First-principles data

| formula | space group | system | method | non-dissociative NH3 adsorption energy with the r2SCAN functional [eV] |
|---|---|---|---|---|
| Dy4Ni3Ge | Pmm2, No. 25 | (001) slab | r²SCAN | -0.82 |
| Sc3Si2 | P4/mbm, No. 127 | (211) slab | r²SCAN | -1.40 |
| La2AuZn3 | Fmmm, No. 69 | (111) slab | r²SCAN | -0.79 |
| Dy5S4 | R-3m, No. 166 | (10-110) slab | r²SCAN | -0.94 |
| Sc3SbSe2 | C2/c, No. 15 | (131) slab | r²SCAN | -1.05 |
| Ti3VC2Sb2 | P3m1, No. 156 | (0001) slab | r²SCAN | -1.53 |
| Mg17Al11Si | Cm, No. 8 | (11-1) slab | r²SCAN | -0.97 |
| Ba2MgSn6 | P-3m1, No. 164 | (10-10) slab | r²SCAN | -0.67 |
| SrGaAs | Pnma, No. 62 | (210) slab | r²SCAN | -0.80 |
| Sc4GeS2 | Cmcm, No. 63 | (130) slab | r²SCAN | -1.09 |
| Ba4AlSi3 | Pmm2 | (001) surface | r²SCAN | -0.51 |
| Zn2FeCr3O8 | R-3m, No. 166 | (0001) slab | r²SCAN | -1.39 |